{"compound": "Ni2CoAl4", "space_group": "P4/mmm", "method": "MS1", "V/N [Å³ per atom]": 13}